Calculated properties

InHg2LiTe4 [#121] was studied in a search for surface states (r2SCAN+rVV10), where its calculated Eg(surface) equals 0.82 eV.